Calculated properties

Ru5Ir (space group P-62m) was studied in r2SCAN, where its states at the Fermi level equals 0.72 per eV per atom.